Calculated properties

[DFT-PBEsol] Co6 Fe1 La3 Ru2 (space group C2/m, monoclinic) (remark: doubtful: it relaxed to a cell whose proportions differ from the given one's by over 8%): energy of mixing ΔE_mix (reference states: LaRuCo2 and LaFeCo2, both in space group R-3m) = -2.436 meV atom⁻¹, ν_H = 0.331, v_L (polycrystal) = 4.638 km s⁻¹, v_t (polycrystal) = 2.331 km s⁻¹, Debye temperature from elastic constants = 298.6 K